{"compound": "monoclinic ZrO2", "space_group": "P21/c", "system": "Sc on Zr's site, charge +1, spin 1, about C1 symmetry", "method": "DD-PBE0 on HSE06 geometries", "remark": "a lower, rearranged state exists", "total spin population on the O atoms [electrons]": 2.07, "total spin population on the Sc atoms [electrons]": -0.01, "total spin population on the Zr atoms [electrons]": -0.06}